TlMo(AsO4)2 in P-1; r2SCAN+U; shortest As–O distance: 1.63 Å; shortest Mo–O distance: 1.92 Å; shortest Tl–O distance: 3.01 Å
La₄RhTe₂Se in P2/m, monoclinic; r2SCAN+rVV10; bulk modulus B_0: 61 GPa
TaRhPdPt in I4̄m2, tetragonal; DFT (r2SCAN); C_abs/V of a small sphere in water (400–700 nm): 7.7 μm²/μm³; C_abs/V of a small sphere in water (700–1350 nm): 4.7 μm²/μm³
Bi₂Si₂O₇ in C2/m, monoclinic; r2SCAN shifted to the HSE06 gap+SOC; RI at 589 nm (close to the ab-plane normal): 2.03; refractive index n_b at 589 nm: 2.10; principal refractive index at 589 nm (5° from a): 2.14
Sc₃Rh₄P₄ in Immm, orthorhombic; DFT (r2SCAN); shortest Rh–P distance: 2.30 Å; shortest Sc–P distance: 2.78 Å
Cu₆Zn₈Ga in R3̄, rhombohedral; DFT (r2SCAN); E_form: -0.06 eV atom⁻¹
AgCuS₂ in Pmmm, orthorhombic; DFT (r2SCAN); ρλ along the worst axis: 28.1 ×10⁻¹⁶ Ω m²
ScAgGa in P63/mmc; DFT (r2SCAN); mean Bader atomic volume of scandium: 11.9 Å³; mean Bader atomic volume of silver: 23.1 Å³; mean Bader atomic volume of gallium: 20.1 Å³
Li₂Ni₅O₁₀ in C2/m, monoclinic; hybrid DFT (HSE06); computed lowest direct bandgap: 2.42 eV
BaLaZn₂ in P4/mmm, tetragonal; DFT (r2SCAN); barium 5d density of states at the Fermi energy per eV per barium atom: 0.63; lanthanum 5d density of states at the Fermi energy per eV per lanthanum atom: 0.91; lanthanum 4f density of states at the Fermi energy per eV per lanthanum atom: 0.14; zinc 3d density of states at the Fermi energy per eV per zinc atom: 0.007
SrCa₅Mg₄ in P4/mmm, tetragonal; DFT (r2SCAN); lightness in the CIE L*a*b* color space: 82; a* value: 2; CIE 1976 b* coordinate: 3; colour coordinate C* (CIELAB): 4
Al₂GeSe in I4̄2d, tetragonal; r2SCAN+SOC; energy separation of the spin-split valence bands: 14 meV; SOC-induced conduction-band spin splitting: 0.00 meV
CsEuZnO₃ in Cmcm, orthorhombic; r2SCAN shifted to the HSE06 gap; n(0): 1.79; ε_∞: 3.21; n(589 nm): 1.82; long-wavelength birefringence: 0.127; birefringence at a wavelength of 589 nm: 0.148; reciprocal dispersive power: 31
YCuAl3 in Pnma; DFT (r2SCAN); density of states at the Fermi level: 0.27 per eV per atom
AuSc₆S₄ in Cmcm, orthorhombic; DFT (r2SCAN); total DOS at the Fermi energy calculated with SOC: 0.55 per eV per atom
HfZrGe₂O₈ in I4̄m2, tetragonal; hybrid DFT (HSE06); computed VBM–CBM gap: 6.29 eV